According to B3LYP-D4/C-PCM with 12 explicit outer waters, aqueous [Ce(C2O4)(OH)(H2O)4] (capped trigonal prismatic, doublet, ligand bound by 2 carboxyl O; ligand, in any protonation state: oxalate) has a mean coordination bond length ⟨Ce–O(carboxyl)⟩ of 2.482 Å, a mean Ce–OH bond distance of 2.330 Å, a mean Ce–O(H2O) bond length of 2.604 Å, a no. of H-bonds donated to outer H₂O of 9 and a no. of H-bonds accepted from outer H₂O of 7.